Calculated properties

formula, system, method, remark, result
"HfO2(-111) (monoclinic, fluorinated surface, 18.3 F/nm²)", "ligand transfer F* + SiBr4 → Br* + SiFBr3, which hands Br to a top Hf atom (originally bonded to 5 F and 3 O), A = 1.31 nm² per surface cell", rev-vdW-DF2//r2SCAN+rVV10, "r2SCAN+rVV10 missed its lab check on barriers; a higher saddle may lie on the way; a lower path may exist; the product has a lower form; the starting site has a lower form; the surface is metastable, as it has a lower form", "highest overall barrier between any state and a later state, with the desorption step counted 1.52 eV"
W occupying Al sites at the coincidence-lattice interface of RuAl(110) against Si-terminated SiC(111) of the 3C polytype, "one solute per 1.64 nm² of interface, lattice-matched at 13:20 surface cells with a 16.1° twist, mismatch strain of 0.8% and -1.3% taken up by SiC", DFT (PBEsol), "the same calculation in r2SCAN missed its lab check; an idealized interface, with no sites tried inside the SiC", "Rice-Wang change in cleavage work per impurity atom (negative when embrittling), impurity left on the RuAl side of the cleaved interface -0.19 eV"